| Formula | Symmetry | Case | Functional | Result | experimental value |
|---|---|---|---|---|---|
| GaTi4Ge2SbO16 | Pmma | - | r²SCAN+rVV10 | D_calc 5.31 g/cm³; ΔE vs. competing phases 28 meV per atom; cohesive energy (E_coh) 5.91 eV per atom | - |
| Ba4Ir3Si20 | Pm-3n | - | r2SCAN | D_calc 5.02 g/cm³; ΔE vs. competing phases 76 meV per atom; cohesive energy (E_coh) 4.89 eV per atom; Fermi-level density of states 0.55 per eV per atom | - |
| Mg2PCl | I-42d | - | r2SCAN | D_calc 1.92 g/cm³; ΔE vs. competing phases 196 meV per atom; cohesive energy (E_coh) 3.16 eV per atom | - |
| HfTi2Al | I4/mmm | - | r2SCAN | D_calc 6.97 g/cm³; ΔE vs. competing phases 60 meV per atom; cohesive energy (E_coh) 5.05 eV per atom; Fermi-level density of states 1.07 per eV per atom | - |
| Rh7In3Sn6 | P-31m | - | r2SCAN | D_calc 10.01 g/cm³; ΔE vs. competing phases 73 meV per atom; cohesive energy (E_coh) 4.46 eV per atom; Fermi-level density of states 0.35 per eV per atom | - |
| 211 MAX phase Cr2AlC | - | - | PBEsol | D_calc 5.51 g/cm³; ΔE vs. competing phases -48 meV per atom; Fermi-level density of states 0.73 per eV per atom | density 5.24 g/cm³ (theoretical density from lattice parameters) |
| CaCu2(BO3)2 | I-42m | - | r2SCAN | D_calc 3.78 g/cm³; ΔE vs. competing phases 61 meV per atom; cohesive energy (E_coh) 5.66 eV per atom | - |
| Cs3Sc8Zr4O8N8 | P321 | - | r²SCAN+rVV10 | D_calc 5.19 g/cm³; ΔE vs. competing phases 37 meV per atom; cohesive energy (E_coh) 6.57 eV per atom; Fermi-level density of states 0.13 per eV per atom | - |
| ordered Ba0.5Ca0.5Pd2Si2 | P4/nmm | - | r2SCAN | D_calc 6.21 g/cm³; ΔE vs. competing phases 64 meV per atom; cohesive energy (E_coh) 4.65 eV per atom; Fermi-level density of states 0.48 per eV per atom | - |
| Ba6SrZnSn8O24 | Amm2 | - | r²SCANh | D_calc 6.93 g/cm³; ΔE vs. competing phases 52 meV per atom | - |
| Ba2ScWO6 | Fm-3m | - | r2SCAN | D_calc 7.27 g/cm³; ΔE vs. competing phases 28 meV per atom; cohesive energy (E_coh) 6.47 eV per atom; Fermi-level density of states 0.27 per eV per atom | - |
| MgSi2B12 | Pnma | - | r2SCAN | D_calc 2.48 g/cm³; ΔE vs. competing phases -29 meV per atom; cohesive energy (E_coh) 5.82 eV per atom | - |
| CdIn3GeN5 | C222_1 | - | r2SCAN | D_calc 6.84 g/cm³; ΔE vs. competing phases 23 meV per atom; cohesive energy (E_coh) 3.69 eV per atom | - |
| Rb2LiYH6 | Fm-3m | - | r2SCAN | D_calc 2.71 g/cm³; cohesive energy (E_coh) 2.49 eV per atom | - |
| TaC | I4/m | no spin | r2SCAN | D_calc 11.34 g/cm³; cohesive energy (E_coh) 8.22 eV per atom; Fermi-level density of states 0.247 per eV per atom | TaC (B1, Fm-3m): cohesive energy 1635 kJ/mol; TaC (fcc, Fm-3m): density 14.5 g/cm³ |
| Ti4W8Au3 | I4mm | - | r2SCAN | D_calc 15.37 g/cm³; ΔE vs. competing phases 42 meV per atom; cohesive energy (E_coh) 6.37 eV per atom; Fermi-level density of states 0.55 per eV per atom | - |
| CaTm2Ru2 | I4/mmm | - | r2SCAN | D_calc 8.90 g/cm³; Fermi-level density of states 0.648 per eV per atom | - |
| Zn6In5GaAs6Te6 | P1 | - | r²SCAN+rVV10 | D_calc 5.64 g/cm³; ΔE vs. competing phases 36 meV per atom; cohesive energy (E_coh) 2.91 eV per atom | - |
| bixbyite In2O3 | Ia-3 | no spin | r2SCAN | D_calc 7.04 g/cm³; cohesive energy (E_coh) 4.51 eV per atom | In2O3 (D5_3, Ia-3): density 7.179 g/cm³; In2O3 (Ia-3): cohesive energy 4.46 eV per atom (heats of formation) |
| Ba2LaCeTi2N6 | P2_1 | - | r2SCAN | D_calc 5.77 g/cm³; ΔE vs. competing phases 6 meV per atom; cohesive energy (E_coh) 5.75 eV per atom | - |
| Gd7Cu16TaO32 | P1 | - | r²SCAN+U | D_calc 7.41 g/cm³; ΔE vs. competing phases 62 meV per atom | - |
| BeGa2SnP4 | I-4 | - | r²SCAN+rVV10 | D_calc 4.07 g/cm³; ΔE vs. competing phases 3 meV per atom; cohesive energy (E_coh) 3.86 eV per atom | - |
| Ni11Pt20Cu4Au4Zn3 | Cmmm | - | r2SCAN | D_calc 16.50 g/cm³; ΔE vs. competing phases 15 meV per atom; cohesive energy (E_coh) 4.91 eV per atom; Fermi-level density of states 0.60 per eV per atom | - |
| Ta5Ge2Si | I4/mcm | - | r2SCAN | D_calc 13.82 g/cm³; ΔE vs. competing phases 16 meV per atom; cohesive energy (E_coh) 7.02 eV per atom; Fermi-level density of states 0.51 per eV per atom | - |